compound  case  method  force pulling the S back (at 7.54 fs) [eV/Å]  force pulling the S back (at 15.91 fs) [eV/Å]  force pulling the S back (at 24.18 fs) [eV/Å]  force pulling the S back (at 36.7 fs) [eV/Å]  force pulling the S back (at 52.91 fs) [eV/Å]  force pulling the S back (at 70.91 fs) [eV/Å]
monoclinic HfO₂(1̄11), initially bare, with O replaced by S at 0.8 per nm²  recoil ejection of S from the surface, PKA: outermost S with 3 S–Hf bonds to the surface, E_PKA = 8.819 eV, direction: outward normal, cell: 1.31 nm², temperature: 0 K, one trajectory  r²SCAN molecular dynamics  3.37  4.22  3.79  2.34  0.89  0.59